DFT results

With SevenNet-0 (machine-learned potential), we obtain for rhombohedral Cr3Cu2SbS8 (R-3m) a K0 of 73 GPa.
Calculations on orthorhombic InZr4Lu (Cmmm) with r2SCAN yield a ρ_calc of 7.622 g cm⁻³, a mean nearest-neighbor separation of 3.130 Å, a lattice parameter a of 4.521 Å, a unit-cell edge length b of 14.58 Å, a c-axis lattice parameter of 4.327 Å and an average distance from the Lu site to its 12 nearest neighbors of 3.275 Å.
Calculations on cubic TiMg6O8 (Fm-3m) (+2% uniaxial strain along [001], other dimensions held) with PET-OMAD-S (machine-learned potential) (remark: without LO-TO splitting) yield a highest optical phonon frequency at Γ of 635 cm-1.
Calculations on rhombohedral Cu3LiNa2Si6 (R32) with PET-OMat-S (machine-learned potential) yield a V/N of 22 Å3/atom.
With MS-PBEl, we obtain for tetragonal In7P5As2 (I-4m2) a calculated E_gap of 0.6 eV.
With WC, we obtain for orthorhombic Pd5SrGe2 (Immm) a N(E) within ~0.2 eV of EF of 0.422 states/eV per atom.
With PBEsol, we obtain for BeP2 (P21/c) (+1% biaxial strain in the (010) plane) (remark: doubtful) an average electron effective mass of 0.47 m_e.
Calculations on cubic BiCuCa (F-43m) with PET-OMat-S (machine-learned potential) (remark: without LO-TO splitting) yield a highest optical phonon frequency at Γ of 179 cm-1.
Calculations on rhombohedral Cu3SrBa2As3 (R32) with r²SCAN+D3(BJ)-ATM yield a V/N of 24 Å3/atom.
With rMS-RPBEl, we obtain for tetragonal Mn4YBaP4 (P4/mmm) (at 6 GPa) (remark: doubtful) a V/N of 16 Å3/atom.
Calculations on monoclinic Zr2SOH2Br2 (Pm) (+3.6% shear strain between [100] and [010]) with HSE06+D3 yield a strong-absorption edge at α = 10 × 10⁴ cm⁻¹ of 3.652 eV, a reflectivity R(λ = 589 nm) of 18.09 %, a n(589 nm) of 2.480, an absorption index k at 589 nm of 0.000, a n(193 nm) of 2.577 and an absorption index k at 193 nm of 1.537.
Calculations on monoclinic Tl2ScYSe4 (P2/m) with PBE0 yield a calculated E_gap of 1.9 eV.
Calculations on rhombohedral TiCuNS (R-3m) (on the lattice of CuHfNS) with r2SCAN yield a mean nearest-neighbor separation of 2.133 Å and an average distance from the Ti site to its 4 nearest neighbors of 2.072 Å.
With r2SCAN, we obtain for triclinic C14H4S12 (P-1) an average electron effective mass of 2.42 m_e.
Calculations on tetragonal Ti2CaSrO6 (I-42m) with r2SCAN yield a V/N of 12 Å3/atom.
With LDA, we obtain for orthorhombic Cu2GeTe3 (copper germanium telluride) (Imm2) (+0.5% uniaxial strain along [001]) a calculated E_gap of 0.0 eV.
Calculations on tetragonal Ni5Pt3 (I-4m2) with PBEsol yield a K0 of 240 GPa.
With r2SCAN, we obtain for monoclinic PbSi4O9 (C2) a Voigt–Reuss–Hill shear modulus of 80.40 GPa, a Hill-averaged Young's modulus of 204.6 GPa, a VRH Poisson's ratio of 0.272, a polycrystalline longitudinal sound velocity of 7.209 km s⁻¹ and a polycrystalline shear wave velocity of 4.033 km s⁻¹.
Calculations on tetragonal InZrMg (P4/nmm) with HSE06 yield a minimum optical phonon frequency ω_min at the Γ point (imaginary modes negative) of 50.60 cm-1.
With PBEsol, we obtain for cubic FeNaK2Br6 (Fm-3m) (remark: not the ground state) a ΔEf of -1.3 eV/atom.
Calculations on monoclinic Ga4PAsBiSb (Pm) with r2SCAN yield a ΔEf of -0.2 eV/atom.
Calculations on tetragonal In2Y2La2O (I4/mmm) with SevenNet-l3i5 (machine-learned potential) yield a V/N of 27 Å3/atom.
With GW (G₀W₀@r²SCAN), we obtain for Ba4AsTe2I (I4/mmm) (on the lattice of Ba4SbTe2I) a calculated lowest direct bandgap of 1.864 eV.
With PBEsol, we obtain for Hf5Pd2 (I4/mmm) a ΔEf of -0.3 eV/atom.